With PBEsol, we obtain for Al8Cu2Ni5Ir in Cmmm, no. 65 a lattice constant a of 5.827 Å, a lattice constant b of 8.213 Å, a lattice constant c of 8.199 Å, a density of 7.013 g/cm³ and a mean distance to the nearest neighbour of 2.497 Å.